Simulation summary

With r²SCAN, we obtain for MgAgAl (Amm2) an unscreened plasma frequency of 4.37 eV, an RMS Fermi velocity of 7.37 ×10⁵ m/s, a product of resistivity and mean free path of 20.1 ×10⁻¹⁶ Ω m², a minimum plasma frequency of 4.27 eV, a largest principal value of ω_p of 4.53 eV and a product of resistivity and electron mean free path along the most favourable axis of 19.5 ×10⁻¹⁶ Ω m². With r²SCAN, we obtain for In5AgLa6 (Cmmm) a V_zz at the Ag nucleus of 0.53 ×10²¹ V/m² and a η_Q(Ag) of 0.44.